Calculated properties

crystal, symmetry, system, functional, remark, result
diamond cubic silicon, -, "sulfur at a substitutional site adjacent to gold at a substitutional site (S_Si–Au_Si), charge +1, spin 1, about C3v symmetry, nucleus: Si with 4 Si at 2.34 to 2.36 Å, 3.85 Å from the atom with the most spin, mean of 6 alike", DD-PBE0 on HSE06 geometries, the ground state is unsure, net spin within the atom's Voronoi cell 0.044 electrons
hafnium dioxide (HfO2), Pca21, "substitutional zirconium impurity at the hafnium site adjacent to a substitutional nitrogen impurity at the oxygen site (Zr_Hf–N_O), charge 0, spin 1/2, on the O site with 3 Hf at a mean 2.10 Å, about C1 symmetry, nucleus: Hf with 1 N at 2.10 Å and 6 O at 2.11 to 2.24 Å, 2.1 Å from the atom with the most spin", PBEsol on HSE06 geometries, the electron may be partly the host's own, net spin within the atom's Voronoi cell -0.001 electrons
4H-silicon carbide, -, "substitutional titanium impurity at the silicon site adjacent to a substitutional magnesium impurity at the silicon site (Ti_Si–Mg_Si), 4H polytype, charge 0, spin 1, on the quasi-cubic site of Si and the quasi-cubic site of Si, about C1 symmetry, nucleus: Ti with 4 C at 1.91 to 2.03 Å, part of the defect, 4.98 Å from the atom with the most spin", HSE06, the ground state is unsure, net spin within the atom's Voronoi cell 0.032 electrons; integrated d spin density inside the atomic PAW sphere 0.033 electrons
hexagonal gallium(III) nitride, -, "substitutional cobalt impurity at the gallium site (Co_Ga), charge +1, spin 5/2, about C3v symmetry, nucleus: Co with 4 N at 1.90 to 1.91 Å, part of the defect and with the most spin", HSE06, -, net spin within the atom's Voronoi cell 3.155 electrons; l = 0 projected spin population in the atom's PAW sphere -0.009 electrons; PAW-sphere p spin population of the atom 0.131 electrons; integrated d spin density inside the atomic PAW sphere 3.006 electrons
cubic Y2O3, Ia-3, "Ca on Y's site next to N on O's site, charge -1, spin 1/2, on the Y site with 6 O at a mean 2.28 Å, about C1 symmetry, nucleus: Y with 1 N at 2.27 Å and 5 O at 2.27 to 2.33 Å, 2.27 Å from the atom with the most spin", DD-PBE0 on HSE06 geometries, -, net spin within the atom's Voronoi cell -0.005 electrons
monoclinic zirconium oxide, -, "substitutional gallium impurity at the zirconium site adjacent to a substitutional chlorine impurity at the oxygen site (Ga_Zr–Cl_O), charge -1, spin 1/2, on the O site with 3 Zr at a mean 2.09 Å, about C1 symmetry, nucleus: Zr with 6 O at 2.12 to 2.29 Å and 1 Cl at 2.51 Å, with the most spin", HSE06, this charge is never the stable one, net spin within the atom's Voronoi cell 0.364 electrons; l = 0 projected spin population in the atom's PAW sphere 0.030 electrons; integrated d spin density inside the atomic PAW sphere 0.268 electrons
alpha-Al2O3, R-3c, "Ca on Al's site next to F on O's site, charge +2, spin 1, about C1 symmetry, nucleus: F with 2 Al at 1.84 to 2.01 Å and 1 Ca at 2.10 Å, part of the defect, 5.7 Å from the atom with the most spin", r²SCAN on HSE06 geometries, -, net spin within the atom's Voronoi cell 0.000 electrons
HZO (HfZrO4), Pc, "substitutional magnesium impurity at the hafnium site adjacent to a substitutional carbon impurity at the oxygen site (Mg_Hf–C_O), polar orthorhombic phase, Hf and Zr in alternate (001) planes, charge +1, spin 1/2, on the O site with 2 Hf and 1 Zr at a mean 2.11 Å, about C1 symmetry, nucleus: Hf with 6 O at 2.10 to 2.27 Å and 1 C at 2.26 Å, 2.26 Å from the atom with the most spin", DD-PBE0 on HSE06 geometries, this charge is never the stable one, net spin within the atom's Voronoi cell 0.056 electrons
hafnon (hafnium orthosilicate), -, "substitutional cobalt impurity at the hafnium site (Co_Hf), charge -3, spin 1, about C2v symmetry, nucleus: Hf with 8 O at 2.00 to 2.36 Å, 3.4 Å from the atom with the most spin, mean of 2 alike", DD-PBE0 on HSE06 geometries, -, net spin within the atom's Voronoi cell -0.004 electrons
zinc blende SiGe, -, "manganese interstitial defect (Mn_i), an ordered alloy, charge +2, spin 5/2, about Td symmetry, nucleus: Si with 4 Ge at 2.40 Å, 4.63 Å from the atom with the most spin, mean of 12 alike", PBEsol on HSE06 geometries, -, net spin within the atom's Voronoi cell 0.009 electrons
zinc blende gallium(III) arsenide, -, "substitutional silicon impurity at the arsenic site adjacent to a gallium antisite on the arsenic site (Si_As–Ga_As), charge 0, spin 1/2, about C1 symmetry, nucleus: Ga with 3 Ga at 2.39 to 2.52 Å, part of the defect and with the most spin", DD-PBE0 on HSE06 geometries, sensitive to the k-mesh, net spin within the atom's Voronoi cell 0.200 electrons
carbon (C), Fd-3m, "niobium at a substitutional site (Nb_C), charge 0, spin 1/2, about D2d symmetry, nucleus: C with 3 C at 1.49 to 1.50 Å and 1 Nb at 1.89 Å, 1.89 Å from the atom with the most spin, mean of 4 alike", r²SCAN on HSE06 geometries, -, net spin within the atom's Voronoi cell 0.023 electrons
alpha-quartz silicon dioxide, -, "substitutional tin impurity at the silicon site adjacent to a substitutional arsenic impurity at the silicon site (Sn_Si–As_Si), charge 0, spin 1/2, about C1 symmetry, nucleus: Sn with 4 O at 1.90 to 1.93 Å, part of the defect, 3.25 Å from the atom with the most spin", DD-PBE0 on HSE06 geometries, this charge is never the stable one, net spin within the atom's Voronoi cell 0.000 electrons
rutile stannic oxide, P42/mnm, "substitutional cadmium impurity at the tin site (Cd_Sn), charge +1, spin 3/2, about C1 symmetry, nucleus: Sn with 6 O at 2.01 to 2.11 Å, 2.11 Å from the atom with the most spin, mean of 2 alike", HSE06, -, net spin within the atom's Voronoi cell -0.008 electrons; l = 0 projected spin population in the atom's PAW sphere -0.006 electrons; PAW-sphere p spin population of the atom -0.009 electrons; atomic f spin population ρ_f (PAW sphere) 0.002 electrons
rutile germanium oxide, P42/mnm, "substitutional silicon impurity at the germanium site adjacent to a substitutional arsenic impurity at the germanium site (Si_Ge–As_Ge), charge 0, spin 1/2, about C2v symmetry, nucleus: Ge with 6 O at 1.87 to 1.92 Å, 2.93 Å from the atom with the most spin", DD-PBE0 on HSE06 geometries, this charge is never the stable one, net spin within the atom's Voronoi cell 0.007 electrons
zinc-blende InP, F-43m, "O on P's site next to Si on In's site, charge +1, spin 1/2, about Cs symmetry, nucleus: In with 4 P at 2.55 to 2.59 Å, 4.19 Å from the atom with the most spin, mean of 2 alike", HSE06, this charge is never the stable one, net spin within the atom's Voronoi cell 0.007 electrons; l = 0 projected spin population in the atom's PAW sphere 0.002 electrons; PAW-sphere p spin population of the atom 0.004 electrons; integrated d spin density inside the atomic PAW sphere 0.001 electrons
zirconium orthosilicate (ZrSiO4), I41/amd, "substitutional nitrogen impurity at the oxygen site adjacent to a substitutional lanthanum impurity at the zirconium site (N_O–La_Zr), charge 0, spin 1, about Cs symmetry, nucleus: La with 7 O at 2.30 to 2.47 Å and 1 N at 2.67 Å, part of the defect, 2.67 Å from the atom with the most spin", r²SCAN on HSE06 geometries, the ground state is unsure, net spin within the atom's Voronoi cell 0.024 electrons
β-silicon nitride, -, "substitutional cadmium impurity at the silicon site (Cd_Si), charge -1, spin 1/2, about Cs symmetry, nucleus: Si with 4 N at 1.72 to 1.73 Å, 1.73 Å from the atom with the most spin, the higher in isotropic coupling's size of 2 such", PBEsol on HSE06 geometries, -, net spin within the atom's Voronoi cell 0.003 electrons
w-aluminum nitride, -, "substitutional cobalt impurity at the aluminum site (Co_Al), charge -2, spin 1, about C1 symmetry, nucleus: Co with 4 N at 2.06 to 2.14 Å, part of the defect and with the most spin", HSE06, -, net spin within the atom's Voronoi cell 1.943 electrons; l = 0 projected spin population in the atom's PAW sphere 0.010 electrons; PAW-sphere p spin population of the atom 0.031 electrons; integrated d spin density inside the atomic PAW sphere 1.872 electrons
hexagonal lanthanum(III) oxide, P-3m1, "vacant lanthanum site adjacent to a substitutional germanium impurity at the lanthanum site (Va_La–Ge_La), charge -1, spin 1/2, about C1 symmetry, nucleus: La with 7 O at 2.28 to 2.88 Å, 2.88 Å from the atom with the most spin", r²SCAN on HSE06 geometries, this charge is never the stable one, net spin within the atom's Voronoi cell -0.004 electrons
diamond-cubic Ge, Fd-3m, "Cu on Ge's site, at the measured lattice, charge 0, spin 1/2, about Cs symmetry, nucleus: Ge with 4 Ge at 2.44 to 2.45 Å, 3.96 Å from the atom with the most spin, mean of 2 alike", HSE06, probably depends on the cell's size; sensitive to the k-mesh, net spin within the atom's Voronoi cell 0.016 electrons; l = 0 projected spin population in the atom's PAW sphere 0.001 electrons; PAW-sphere p spin population of the atom 0.009 electrons